We ran MACE-MPA-0 (machine-learned potential) on GeN4Sc2Zn (space group I-4) (+1.6% biaxial strain in the (110) plane) and found that its volume per atom is 13.4 Å^3/atom.
We ran N12-SX on Ba2CdO6W (space group I4/m) (at 6 GPa) and found that its volume per atom is 14.2 Å^3/atom.